DFT results

## O3-sodium cobalt oxide, under uniaxial strain of +1% in the [1-100] direction
TASK results
remark: doubtful: the result may have an error that comes from the set-up or the analysis
CBM effective mass: 1.45 mₑ